DFT results

## reaction 1/2 [ScCl3]2(g) + 3 [AlI3]2(g) + 6 H2(g) → Al3Sc(s) + 3 AlClI2(g) + 12 HI(g)
optB88-vdW//rev-vdW-DF2 results
remark: this method missed its lab check, putting depositions too far uphill
ΔE_rxn (electronic): 15.28 eV
Gibbs reaction energy at 200 °C, all gases at 1 bar each: 10.75 eV
Gibbs reaction energy at 300 °C, all gases at 1 bar each: 9.92 eV
Gibbs reaction energy at 400 °C, all gases at 1 bar each: 9.10 eV

## reaction Ru(cymene)(chd)(g) + 21 H2(g) → Ru(s) + 16 CH4(g), chd: 1,3-cyclohexadiene, cymene: p-cymene
r2SCAN+rVV10//rev-vdW-DF2 results
remark: this method missed its lab check, putting depositions too far uphill
ΔE_rxn (electronic): -17.87 eV
Gibbs reaction energy at 200 °C, all gases at 1 bar each: -12.59 eV
Gibbs reaction energy at 300 °C, all gases at 1 bar each: -12.11 eV
Gibbs reaction energy at 400 °C, all gases at 1 bar each: -11.56 eV

## reaction MoF6(g) + 2 (CH3)3CNH2(g) → Mo(s) + 2 CH3C(CH2)CH3(g) + N2(g) + 6 HF(g)
rev-vdW-DF2 results
remark: this method missed its lab check, putting depositions too far uphill
ΔE_rxn (electronic): 4.51 eV
Gibbs reaction energy at 200 °C, all gases at 1 bar each: -0.15 eV
Gibbs reaction energy at 300 °C, all gases at 1 bar each: -1.03 eV
Gibbs reaction energy at 400 °C, all gases at 1 bar each: -1.91 eV

## reaction 2 Rh(CH2CHCH2)3(g) + 9 AlH3(N(CH3)3)(g) → Rh2Al9(s) + 9 N(CH3)3(g) + 9 C2H4(g) + 21/2 H2(g)
rev-vdW-DF2 results
remark: this method missed its lab check, putting depositions too far uphill
ΔE_rxn (electronic): -5.02 eV
Gibbs reaction energy at 200 °C, all gases at 1 bar each: -16.56 eV
Gibbs reaction energy at 300 °C, all gases at 1 bar each: -18.87 eV
Gibbs reaction energy at 400 °C, all gases at 1 bar each: -21.18 eV

## reaction 2 MoOCl4(g) + 7/4 Si2H6(g) → MoSi2(s) + MoO2Cl2(g) + 3/2 SiCl4(g) + 21/4 H2(g)
rev-vdW-DF2 results
remark: this method missed its lab check, putting depositions too far uphill
ΔE_rxn (electronic): -5.65 eV
Gibbs reaction energy at 200 °C, all gases at 1 bar each: -7.66 eV
Gibbs reaction energy at 300 °C, all gases at 1 bar each: -8.04 eV
Gibbs reaction energy at 400 °C, all gases at 1 bar each: -8.42 eV

## reaction 1/2 [Ta(CH3O)5]2(g) + 8 AlH3(N(CH3)3)(g) → Al3Ta(s) + 5 AlH2(CH3O)(g) + 8 N(CH3)3(g) + 7 H2(g)
optB88-vdW//rev-vdW-DF2 results
remark: this method missed its lab check, putting depositions too far uphill
ΔE_rxn (electronic): 4.89 eV
Gibbs reaction energy at 200 °C, all gases at 1 bar each: -3.43 eV
Gibbs reaction energy at 300 °C, all gases at 1 bar each: -5.01 eV
Gibbs reaction energy at 400 °C, all gases at 1 bar each: -6.59 eV

## reaction Rh(MeCp)(chd)(g) → Rh(s) + cyclo[C(CH2)CHCHCHCH](g) + C6H6(g) + 3/2 H2(g), chd: 1,3-cyclohexadiene
RPBE//rev-vdW-DF2 results
remark: this method missed its lab check, putting depositions too far uphill
ΔE_rxn (electronic): 0.84 eV
Gibbs reaction energy at 200 °C, all gases at 1 bar each: -1.21 eV
Gibbs reaction energy at 300 °C, all gases at 1 bar each: -1.56 eV
Gibbs reaction energy at 400 °C, all gases at 1 bar each: -1.92 eV

## the reaction 3 Mo(CO)6(g) + 2 Si2Cl6(g) → Mo3Si(s) + 3 SiCl4(g) + 18 CO(g)
rev-vdW-DF2 results
remark: this method missed its lab check, putting depositions too far uphill
ΔE_rxn (electronic): 13.82 eV
Gibbs reaction energy at 200 °C, all gases at 1 bar each: 2.03 eV
Gibbs reaction energy at 300 °C, all gases at 1 bar each: -0.20 eV
Gibbs reaction energy at 400 °C, all gases at 1 bar each: -2.40 eV

## the reaction 2 Ni(PF3)4(g) + SiH3N(CH3)2(g) → Ni2Si(s) + 8 PF3(g) + CH3NCH2(g) + 2 H2(g)
RPBE//rev-vdW-DF2 results
remark: this method missed its lab check, putting depositions too far uphill
ΔE_rxn (electronic): 2.54 eV
Gibbs reaction energy at 200 °C, all gases at 1 bar each: -3.86 eV
Gibbs reaction energy at 300 °C, all gases at 1 bar each: -5.03 eV
Gibbs reaction energy at 400 °C, all gases at 1 bar each: -6.19 eV

## the reaction 17/3 NiAl(s) + NiCp(NO)(g) → 4/3 Ni5Al3(s) + 1/3 Al2O3(s) + AlN(s) + 15/4 C(s) + 5/4 CH4(g)
rev-vdW-DF2 results
remark: this method missed its lab check, putting depositions too far uphill
ΔE_rxn (electronic): -9.30 eV
Gibbs reaction energy at 200 °C, all gases at 1 bar each: -8.93 eV
Gibbs reaction energy at 300 °C, all gases at 1 bar each: -8.85 eV
Gibbs reaction energy at 400 °C, all gases at 1 bar each: -8.76 eV

## the reaction [RhCl(CO)2]2(g) → 2 Rh(s) + 2 C(s) + 2 CO2(g) + Cl2(g)
rev-vdW-DF2 results
remark: this method missed its lab check, putting depositions too far uphill
ΔE_rxn (electronic): -0.16 eV
Gibbs reaction energy at 200 °C, all gases at 1 bar each: -1.04 eV
Gibbs reaction energy at 300 °C, all gases at 1 bar each: -1.21 eV
Gibbs reaction energy at 400 °C, all gases at 1 bar each: -1.38 eV

## reaction Ti(CH3CH(CH3)O)4(g) + 3/2 [AlH(CH3)2]2(g) → Al3Ti(s) + 4 CH3C(CH3)O(g) + 3/4 C2H4(g) + 2 H2(g) + 9/2 CH4(g)
RPBE//rev-vdW-DF2 results
remark: this method missed its lab check, putting depositions too far uphill
ΔE_rxn (electronic): 2.81 eV
Gibbs reaction energy at 200 °C, all gases at 1 bar each: -3.24 eV
Gibbs reaction energy at 300 °C, all gases at 1 bar each: -4.39 eV
Gibbs reaction energy at 400 °C, all gases at 1 bar each: -5.51 eV

## the reaction Ru(CO)4(g) + 3 [AlH(CH3)2]2(g) → RuAl6(s) + 4 CO(g) + 3 H2(g) + 12 CH3(g)
rev-vdW-DF2 results
remark: this method missed its lab check, putting depositions too far uphill
ΔE_rxn (electronic): 23.17 eV
Gibbs reaction energy at 200 °C, all gases at 1 bar each: 12.21 eV
Gibbs reaction energy at 300 °C, all gases at 1 bar each: 10.22 eV
Gibbs reaction energy at 400 °C, all gases at 1 bar each: 8.26 eV

## the reaction Ru(tmm)(CO)3(g) + SiH4(g) → RuSi(s) + 2 C2H4(g) + 3 CO(g) + H2(g), tmm: trimethylenemethane
RPBE//rev-vdW-DF2 results
remark: this method missed its lab check, putting depositions too far uphill
ΔE_rxn (electronic): 0.99 eV
Gibbs reaction energy at 200 °C, all gases at 1 bar each: -1.91 eV
Gibbs reaction energy at 300 °C, all gases at 1 bar each: -2.48 eV
Gibbs reaction energy at 400 °C, all gases at 1 bar each: -3.05 eV

## reaction Co(acac)3(g) + SiH3N(CH3)2(g) → CoSi(s) + 2 CH2CCHCCH(g) + HCN(g) + 6 CO(g) + 21/2 H2(g), acac: acetylacetonate
rev-vdW-DF2 results
remark: this method missed its lab check, putting depositions too far uphill
ΔE_rxn (electronic): 19.47 eV
Gibbs reaction energy at 200 °C, all gases at 1 bar each: 4.64 eV
Gibbs reaction energy at 300 °C, all gases at 1 bar each: 2.11 eV
Gibbs reaction energy at 400 °C, all gases at 1 bar each: -0.43 eV

## reaction 3 Rh(Me-amd)(CO)2(g) + 4 SiH3N(CH3)2(g) → Rh3Si4(s) + 3 CH3NCCH2(g) + 4 CH3NCH2(g) + 3 HCN(g) + 6 CO(g) + 25/2 H2(g), Me-amd: N,N'-dimethylacetamidinate
rev-vdW-DF2 results
remark: this method missed its lab check, putting depositions too far uphill
ΔE_rxn (electronic): 14.28 eV
Gibbs reaction energy at 200 °C, all gases at 1 bar each: -2.02 eV
Gibbs reaction energy at 300 °C, all gases at 1 bar each: -4.86 eV
Gibbs reaction energy at 400 °C, all gases at 1 bar each: -7.72 eV

## the reaction Ir(C2H4)2(acac)(g) + 16 H2O(g) → Ir(s) + 9 CO2(g) + 47/2 H2(g), acac: acetylacetonate
rev-vdW-DF2 results
remark: this method missed its lab check, putting depositions too far uphill
ΔE_rxn (electronic): 7.33 eV
Gibbs reaction energy at 200 °C, all gases at 1 bar each: -4.93 eV
Gibbs reaction energy at 300 °C, all gases at 1 bar each: -6.60 eV
Gibbs reaction energy at 400 °C, all gases at 1 bar each: -8.34 eV

## reaction Ti(N(CH3)2)4(g) + 2 SiCl4(g) + 2 H2(g) → TiSi2(s) + 4 CH3NCH2(g) + 8 HCl(g)
r2SCAN+rVV10//rev-vdW-DF2 results
remark: this method missed its lab check, putting depositions too far uphill
ΔE_rxn (electronic): 11.89 eV
Gibbs reaction energy at 200 °C, all gases at 1 bar each: 6.26 eV
Gibbs reaction energy at 300 °C, all gases at 1 bar each: 5.22 eV
Gibbs reaction energy at 400 °C, all gases at 1 bar each: 4.18 eV

## reaction W(CO)6(g) + 4 SiH3Cl(g) → WSi2(s) + 2 SiCl2(g) + 6 CO(g) + 6 H2(g), per W(CO)6 consumed
rev-vdW-DF2 results
remark: this method missed its lab check, putting depositions too far uphill
ΔE_rxn (electronic): 6.24 eV
Gibbs reaction energy at 200 °C, all gases at 1 bar each: 0.07 eV
Gibbs reaction energy at 300 °C, all gases at 1 bar each: -1.08 eV
Gibbs reaction energy at 400 °C, all gases at 1 bar each: -2.23 eV

## reaction 3/2 Mo(s) + O3(g) → 3/2 MoO2(s)
RPBE//rev-vdW-DF2 results
remark: not checked against measurements
ΔE_rxn (electronic): -9.26 eV
Gibbs reaction energy at 200 °C, all gases at 1 bar each: -8.18 eV
Gibbs reaction energy at 300 °C, all gases at 1 bar each: -7.97 eV
Gibbs reaction energy at 400 °C, all gases at 1 bar each: -7.76 eV

## reaction Co(Me-amd)2(g) + 2/3 Si3H8(g) → CoSi2(s) + HMe-amd(g) + CH3NCNCH3(g) + 1/2 C2H4(g) + 8/3 H2(g), HMe-amd: N,N'-dimethylacetamidine, Me-amd: N,N'-dimethylacetamidinate
optB88-vdW//rev-vdW-DF2 results
remark: this method missed its lab check, putting depositions too far uphill
ΔE_rxn (electronic): -1.11 eV
Gibbs reaction energy at 200 °C, all gases at 1 bar each: -3.16 eV
Gibbs reaction energy at 300 °C, all gases at 1 bar each: -3.55 eV
Gibbs reaction energy at 400 °C, all gases at 1 bar each: -3.94 eV